W on Hf's site next to Zr on Hf's site in monoclinic HfO2 (space group P21/c) (charge 0, spin 1, about C1 symmetry, nucleus: Hf with 7 O at 2.04 to 2.25 Å, 3.42 Å from the atom with the most spin) was studied in DD-PBE0 on HSE06 geometries, where its site spin magnetisation (Voronoi-cell integration) equals 0.006 electrons.